Calculated properties

Crystal; Space group; Functional; r2SCAN band gap with spin-orbit coupling [eV]; observed
orthorhombic ordered SnSe0.5S0.5; Pmn2_1; r2SCAN + spin-orbit coupling; 0.85; -
triclinic C28H36S2; P-1; r2SCAN + spin-orbit coupling; 2.89; -
BaInP; P3m1; r2SCAN + spin-orbit coupling; 0.62; -
triclinic C12H10N2O3; P-1; r2SCAN + spin-orbit coupling; 2.20; -
ScGa2Cl5; C2/c; r2SCAN + spin-orbit coupling; 2.58; -
monoclinic CeSe2Cl2; C2/m; r2SCAN + spin-orbit coupling; 0.38; -
cubic Bi12SiO20; I23; r2SCAN + spin-orbit coupling; 2.68; band gap 3.25 eV (sillenite, single crystal)
tetragonal NaLi2CuH4; I-42m; r2SCAN + spin-orbit coupling; 2.53; -
C10H10F4N3NbO; Cc; r2SCAN + spin-orbit coupling; 2.91; -
monoclinic SrCaPb2Br8; P2/m; r2SCAN + spin-orbit coupling; 2.88; -
orthorhombic Cs2LiNbSe4; Fddd; r2SCAN + spin-orbit coupling; 2.15; -
monoclinic CsNaZnH4; P2_1/m; r2SCAN + spin-orbit coupling; 4.37; -
monoclinic NaB3O3(OH)4; C2/c; r2SCAN + spin-orbit coupling; 6.12; -
orthorhombic CsLi2BrCl2; Cmcm; r2SCAN + spin-orbit coupling; 5.84; -
trigonal CsP3O8; P-3; r2SCAN + spin-orbit coupling; 5.97; -
tetragonal Mg(BC4N4)2·2H2O; I-42d; r2SCAN + spin-orbit coupling; 5.84; -